Sn<sub>7</sub>Zr<sub>10</sub> in P-31m, #162 / r2SCAN / G 59 GPa / Young's modulus E 149 GPa
Cu<sub>3</sub>LaCa in Cmcm, #63 / r2SCAN / G 16 GPa / Young's modulus E 44 GPa
Mn<sub>5</sub>Ge<sub>2</sub>Si in Cmcm, #63 / r2SCAN / G 72 GPa / Young's modulus E 182 GPa
stannic sulfide in I4/mcm, #140 / r2SCAN+rVV10 / G 24 GPa / Young's modulus E 63 GPa
TaYN<sub>2</sub> in R-3m, #166 / r2SCAN / G 151 GPa / Young's modulus E 378 GPa
HfCuGe in P-62m / r2SCAN / G 71 GPa / Young's modulus E 183 GPa
Al<sub>7</sub>Cu<sub>5</sub>Th in Imm2, #44 / r2SCAN / G 79 GPa / Young's modulus E 195 GPa
Tl<sub>4</sub>Au<sub>3</sub>K in P4/mmm, #123 / r2SCAN / G 6 GPa / Young's modulus E 17 GPa
spinel Sc<sub>2</sub>ZnO<sub>4</sub> / r2SCAN+rVV10 / G 80 GPa / Young's modulus E 207 GPa
I-phase copper(I) tetrathiomolybdate / r2SCAN+D4 / G 21 GPa / Young's modulus E 51 GPa
caesium tungstate in Pnma, #62 / r2SCAN / G 6 GPa / Young's modulus E 17 GPa
In<sub>2</sub>IrBa in Cmcm, #63 / r2SCAN / G 26 GPa / Young's modulus E 68 GPa